First-principles data

According to r2SCAN + SOC, holes in the valence band of hexagonal AuCaP (P6_3/mmc, #194) (remark: The undoped crystal's own electrons and holes change the coefficient by 10 μV/K or more up to 10²⁰ per cm³ at 300 K, up to 10²⁰ at 600 K and up to 10²⁰ at 900 K, and the second set's often at heavier doping and lower temperature too. Those values, of which some even have their sign reversed, hang on the overlap, and on giving electrons and holes the same relaxation time. r2SCAN can close a real gap) has a thermopower at 300 K for a doping level of 1e+18 cm⁻³ of -3 uV/K, a thermopower at 300 K for a doping level of 1e+19 cm⁻³ of -1 uV/K, a thermopower at 300 K for a doping level of 1e+20 cm⁻³ of 3 uV/K and a thermopower at 300 K for a doping level of 1e+21 cm⁻³ of 18 uV/K. At the r²SCAN level, half-Heusler CdLiAs shows a mean Li on-site force constant of 29 N/m, a mean Cd on-site force constant of 75 N/m and a mean As on-site force constant of 110 N/m. According to r²SCAN, orthorhombic Cu4Tb3Si4 (Immm, #71) has a ħω_p of 3.2 eV, an rms Fermi velocity √⟨v_F²⟩ of 0.57 ×10⁶ m/s, a N_↑(EF) + N_↓(EF) of 0.20 per eV per atom, a dimensionless electron–phonon coupling (EPC) strength λ of 0.17, a transport EPC parameter of 0.19 and a λtr-weighted median phonon energy of 16 meV. According to r²SCAN, Ti4AlN3 MAX phase has a ħω_p of 1.7 eV, an rms Fermi velocity √⟨v_F²⟩ of 0.30 ×10⁶ m/s, a N_↑(EF) + N_↓(EF) of 0.13 per eV per atom, a dimensionless electron–phonon coupling (EPC) strength λ of 0.12, a transport EPC parameter of 0.14 and a λtr-weighted median phonon energy of 34 meV. According to r2SCAN + SOC, Sr5As4 (Cmce) (remark: The undoped crystal's own electrons and holes change the coefficient by 10 μV/K or more up to 10¹⁸ per cm³ at 600 K and up to 10¹⁹ at 900 K, and the second set's often at heavier doping and lower temperature too. Those values hang on the gap, and on giving electrons and holes the same relaxation time. r2SCAN usually makes a gap too narrow. HSE06 gives these bands a gap of 1.03 eV) has a σaa/τ at zero doping and T = 600 K of 0.0012 ×10¹⁸ per Ω m s, a σaa/τ at zero doping and T = 900 K of 0.013 ×10¹⁸ per Ω m s, a σb/τ (undoped, 600 K) of 0.023 ×10¹⁸ per Ω m s, a σb/τ (undoped, 900 K) of 0.32 ×10¹⁸ per Ω m s, a ratio of c-axis electrical conductivity to relaxation time at 600 K without doping of 0.035 ×10¹⁸ per Ω m s and a ratio of c-axis electrical conductivity to relaxation time at 900 K without doping of 0.47 ×10¹⁸ per Ω m s. At the r²SCAN level, rhombohedral SrHf4As6O24 (R-3, #148) shows an ε∞ of 2.99, an ε0 − ε∞ of 7.72, an optical index n of 1.73, a birefringence of 0.004, a reflectance in the transparent region below the gap of 0.071 and an electronic polarisability of 52.5 Å³ per formula unit. At the GGA-PBEsol level, Ba3Sc2Cr2As2O5 (I4/mmm) shows an electrical resistivity at 300 K of 280.0 micro-ohm cm. According to r²SCAN, tetragonal Ge3Si (P-4m2, #115) has a linear thermal expansion coefficient αa at 300 K of 5.4 10⁻⁶/K, an axial thermal expansivity (1/b)(db/dT) at 300 K of 5.4 10⁻⁶/K and an αc(300 K) of 5.5 10⁻⁶/K.